We ran PBE0-D3(BJ) on r2SCAN+rVV10 geometries on one Cl2 molecule in OSG (SiCOH) with one methyl group per Si atom (modeled as Si22C22O33H66) (remark: not checked against measurements; the glass is a bond-switching model; for the intact gas, which may also react with the glass; in some cells what the saddle joins is unconfirmed, or the barrier is only a lower bound for its path, or a lower path may be missing, or one of the path's saddles is unconfirmed, so the barrier may be too low, or the top is approximate, as no saddle converged) and found that its median permeation activation energy EP (5 cells, maximum along the most favorable pathway through the glass, measured from the free gas) is 0.51 eV and its activation energy for diffusion, from the most stable site to the top of the easiest path through the glass (median of 5 cells) is 0.89 eV.

We ran rev-vdW-DF2//r2SCAN+rVV10 on the reaction O-H* + Al2Me6 → O-Al2Me5* + CH4 (first ligand exchange) on hydroxylated α-Al2O3(0001), with 15.3 bridging OH per nm² (1.37 nm² cell) (remark: not checked against measurements; a bond of the adsorbed molecule has already changed; that state lies past the path's highest saddle) and found that its reactant adsorption energy (negative if bound) is -1.21 eV.

We ran RPBE//rev-vdW-DF2 on decomposition of adsorbed CF3C(O)2CC(CF3)O to adsorbed CC(CF3)O and adsorbed CF3C(O)O on the Rh(100) surface and found that its Ea from the adsorbed reactant is 0.52 eV.

When an F atom (bonded to Si, and to Ga of the surface; F-Si 1.92 Å, F-surface Ga 1.92 Å) of intact adsorbed SiF4 on bare GaN(10-10) (coverage 1.01 per nm²) is calculated with r2SCAN+rVV10 (remark: partly dissociated, with a bond stretched by over 18%), the vertical offset Δz from the highest non-H atom of the pre-adsorption surface is 1.8 Å.

We ran r2SCAN on Cr impurity in hafnium diboride (P6/mmm) (rich limits set by the pure elements or spontaneous vacancies, ignoring other compounds) (remark: this method missed its lab check; may not be converged with the cell's size; this route is in doubt) and found that its equilibrium activation energy Q for diffusion via Hf vacancies in the Hf-rich limit, measured from its lowest-energy site is 10.12 eV and its equilibrium activation energy for diffusion by the Hf vacancy mechanism, relative to its most stable site (B-rich limit) is 6.91 eV.

We ran r2SCAN ΔSCF on r2SCAN+rVV10 geometries on a C atom (in C2H6Al; bonded to 3 H and Al; C-Al 1.95 Å) of the adsorbed product of the step AlMe3 → AlMe2* + Me* on InAs(110) (clean surface) (coverage 0.64 per nm²) (remark: its lab check passed, but had no case like this; the product may have lower forms) and found that its C 1s binding energy (referenced to the vacuum level of the adsorbate-free surface, calibrated to one measured line) is 288.17 eV.

When a hydroxyl's O at interstitial H (charge +1) in amorphous indium gallium oxide with an atomic In:Ga ratio of 1:5 is calculated with LAK on r2SCAN geometries (remark: such values missed their lab check; a learned potential made the glass; some sites include a lasting rearrangement of the glass), the absolute value of C_Q(¹⁷O), averaged over the 9 sites with 1 In + 1 Ga coordination is 5.70 MHz and the absolute value of C_Q(¹⁷O), averaged over the 4 sites with 1 In + 2 Ga coordination is 4.77 MHz.

When the reaction O-SnCl3* + H2O → O-SnCl2(OH)* + HCl (co-reactant's ligand exchange; following O-H* + SnCl4 → O-SnCl3* + HCl; the grafted Sn is bonded to one O and one OH of the surface) on hydroxylated wurtzite ZnO(0001) with 5.6×10¹⁴ cm⁻² bridging OH groups (1.08 nm² cell) is calculated with ωB97M-V//r2SCAN+rVV10 (remark: r2SCAN+rVV10 missed its lab check on barriers; a higher saddle may lie on the way; the barrier may be largely the molecule's release from another site; the polar slab has an unscreened field; the saddle may be that of another motion), the Ea from the adsorbed state is 1.57 eV, the ETS − E(separated reactants) is 0.29 eV, the activation energy of the reverse reaction starting from an intermediate is 0.06 eV and the effective energy barrier including the desorption step (largest climb from any state to any later state) is 1.93 eV.

We ran ωB97M-V with measured sublimation enthalpies on the reaction Pt(CH3)2(cod)(g) + 6 H2(g) → Pt(s) + 5/2 C2H4(g) + 5 CH4(g) (cod: 1,5-cyclooctadiene) (remark: this method missed its lab check) and found that its ΔH_298K for the reaction is -4.40 eV.

We ran TASK on near-interfacial V_O in an amorphous HfO2/Al2O3 bilayer, both layers amorphous (4.1 Å into the amorphous HfO2 from interface 1, at a site bonded to 3 Hf) (remark: one site in one model; the glass itself may hold the carrier; the same calculation in HSE06 missed its lab check) and found that its 0/-1 trap level above the valence band edge of amorphous HfO2 is 4.48 eV and its -1/-2 trap level above the valence band edge of amorphous HfO2 is 4.64 eV.

We ran DD-RSH-CAM on substitutional Sc on the Mg site in ordered Mg0.75Cd0.25Te (P-43m) (an ordered alloy) and found that its closest scandium–tellurium distance, charge state +1 is 2.81 Å, its Sc dopant offset from the lattice site at q = +1 is 0.01 Å, its closest scandium–tellurium distance, charge state 0 is 2.90 Å and its Sc dopant offset from the lattice site at q = 0 is 0.00 Å.

When the Li-F pair (Li_{Be}–F_{O}) in wurtzite beryllium oxide (in its lowest form at each charge) is calculated with HSEsol (remark: the pair may not be bound; not checked against measurements), the charge-state -2 relaxation volume, Fermi level pinned to the valence band edge is 14.1 Å3, the relaxation volume at charge -2, Fermi level at the bottom of the conduction band is -1.8 Å3, the formation energy shift per percent of tensile biaxial (001) strain, q = -2, at EF = EV is -375 meV/%, the strain derivative of the defect formation energy for uniaxial stress along [100] (tensile strain positive), charge state -2, EF at the VBM, minimum over defect orientations is -160 meV/% and the upper limit over orientations of the formation energy vs. tensile strain slope, uniaxial stress along [100], charge -2, Fermi energy at the valence band edge is -102 meV/%.

We ran r2SCAN+rVV10 on the reaction Ge-O + NH3 → Ge-NH2 + H-O of one molecule with one Ge-O bond in a-GeO2 (at one 1.76 Å bond picked as typical, with the attacked Ge bonded to O at 1.76, O at 1.76, O at 1.76 and O at 1.77 Å, and the leaving O to 2 Ge at an angle of 126° to the bond, with the molecule beside it, before it reacts) (remark: a learned potential made the glass; other bonds change too) and found that its d(Ge–O) between the attacked and leaving atoms is 1.77 Å, its d(Ge–N) between the attacked atom and the N from the molecule is 4.02 Å, its distance between the N of the molecule and the transferred H is 1.03 Å and its distance between the leaving O and the transferred H is 3.14 Å.

We ran r2SCAN+rVV10 on (0001)-oriented wurtzite Al0.67Sc0.33N between shorted (111)-oriented platinum electrodes (8 cation planes thick, ordered alloy with zigzag chains of the rarer cation, fcc Pt strained to fit the film, single domain, with 1/3 F added for each outermost cation at its top interface, at the top electrode) (remark: this method missed its lab check; an interface reacted; includes any change in the interface's bonding) and found that its Φn(P away from electrode) − Φn(P toward electrode) is 1.13 eV and its effective charge-screening length l_eff is 0.049 Å.

When Ti diffusion by exchange with a vacancy in niobium trialuminide (I4/mmm) (on Al's site, paired with a vacancy of Al) is calculated with r2SCAN, the QTAIM charge of Ti in the ground-state configuration is 0.96 e, the μ(Ti) in the lowest-energy state is 0 Bohr magnetons, the ground-state relaxation volume is 0.6 Å3, the shortest Ti-Nb distance in the lowest-energy state is 2.73 Å and the shortest Ti-Al distance in the lowest-energy state is 2.82 Å.

When the reaction SiH3N(CH3)2* → N(CH3)2* + SiH3* on Co/Si-terminated CoSi(100) precovered with 2.6 acac per nm² (1.56 nm² cell, acac: acetylacetonate) is calculated with optB88-vdW//rev-vdW-DF2 (remark: the same calculation in rev-vdW-DF2 missed its lab check on clean surfaces' barriers; only an estimate, as no saddle converged), the transition-state energy referenced to the vapour-phase reactant is 0.94 eV.

When a Ga atom (bonded to 4 O; 3.69 Å from the defect) at interstitial H (charge +1; as a hydroxyl; nearest metals Ga at 2.4 Å, Ga at 2.5 Å, Ga at 2.9 Å, Ga at 3.1 Å and Zn at 3.3 Å) in amorphous Ga-Zn oxide (Ga:Zn = 5:1) is calculated with r2SCAN (remark: such values missed their lab check; a learned potential made the glass), the ⁷¹Ga quadrupolar coupling constant C_Q is -19.0 MHz and the ηQ is 0.65.

We ran rev-vdW-DF2//r2SCAN+rVV10 on the etch step (*N)(*O)2Si(NH2) + HF(g) + NH3(g) → (*O)2SiF(NH2) + *NH + NH3(g) (HF breaking the Si-N back bond, with NH3 as the proton's relay) on a-Si2N2O (1.7 NH2 nm⁻², 3.4 OH nm⁻², 3.4 NH nm⁻²) (at the Si that starts bonded to O at 1.63, O at 1.64, N at 1.71 and N at 1.72 Å, whose 1.72 Å bond breaks, 1.18 nm² cell) (remark: not checked against measurements; one patch of a glass that a learned potential made; one site of one small amorphous model; the surface is metastable, as it has a lower form) and found that its energy of the separated products relative to the separated reactants for the best site found is -0.53 eV.

We ran r2SCAN+rVV10 on lithium and boron co-doped zinc blende ZnO, 25 at.% Li and 25 at.% B on the cation sublattice (stress-free, one quasi-random Zn24Li12B12O48 cell) and found that its V per cation is 19.84 Å3.

When a defect-free freestanding 1H-MoS2 monolayer with one F atom on it is calculated with transition-state theory on RPBE-D3(0) on r2SCAN+rVV10 geometries (remark: not checked against measurements; bonds of the sheet break open; the atom probably desorbs more easily than it passes; rough, by a factor of ten or more; no tunnelling), the log₁₀(k/s⁻¹) for through-sheet barrier crossing from the landing site at 25 °C is -48.0 and the log₁₀(k/s⁻¹) for through-sheet barrier crossing from the landing site at 400 °C is -14.7.

When the Cu-Al pair (Cu_{i}–Al_{Hf}) in monoclinic hafnium oxide (charge +3, spin 1/2, about C1 symmetry, nucleus: O with 3 Hf at 2.05 to 2.14 Å, 2.53 Å from the atom with the most spin) is calculated with DD-PBE0 on HSE06 geometries, the isotropic hyperfine interaction with the oxygen-17 nucleus is -18.7 MHz, the axial component of the ¹⁷O hyperfine tensor, (A∥ − A_iso)/2 is -21.2 MHz, the ¹⁷O quadrupole coupling constant is -1.32 MHz and the Voronoi atomic spin population ρ is 0.124 electrons.

We ran DD-PBE0 on Cl_O in amorphous In-Ga-Zn-O (In:Ga:Zn = 3:1:1) (at an O site originally bonded to In at 2.06 Å, In at 2.06 Å, In at 2.17 Å) (remark: a learned potential made the glass; not checked against measurements; one site in one model; one of its charges may have a lower form; includes a lasting rearrangement of the glass) and found that its (+/−) thermodynamic transition level below the conduction band edge is -0.36 eV.

When polar orthorhombic (Pca21) HfO2 with Y on 6.25% of the cation sites and compensating vacancies on 1.56% of the O sites ((111) film at +2% biaxial strain, one quasi-random Hf30Y2O63 cell, uniform polarization reversal with oxygen crossing the cation planes, through Pbcm) is calculated with LDA (remark: the same calculation in r2SCAN+rVV10 missed its lab check; real films switch at far lower fields), the ideal coercive field from the steepest point of the switching energy profile, forward is 21.4 MV/cm and the Ec (intrinsic, max. path slope, backward) is 20.0 MV/cm.

We ran r2SCAN on substitutional Ni on the Y site in bixbyite yttrium oxide (on the Y site with 6 O neighbours at a mean 2.28 Å, net spin 1 μB at charge -2 and 0 μB at charge -3, in a metastable form at charge -2) (remark: it has rearranged away from the named sites; this method missed its lab check) and found that its (2−/3−) thermodynamic transition level above the valence band edge is 4.05 eV and its (2−/3−) thermodynamic transition level below the conduction band edge is 0.62 eV.